DFT results

crystal  symmetry  system  theory  remark  result
cubic ordered Ga0.75Al0.25P  P-43m, #215  Na interstitial (Na_i), an ordered alloy  DD-RSH-CAM  a lower state may be missing; this method missed its lab check  highest thermodynamically stable charge state 1 e; lowest stable charge state q 0.00 e
cubic diamond (carbon)  -  Sn-C pair (Sn_C–C_i), charge -1, Cs symmetry  PBEsol at r2SCAN's lattice  the defect has a further local mode, which wasn't calculated  average C–C bond length over 2 bonds to the defect C 1.351 Å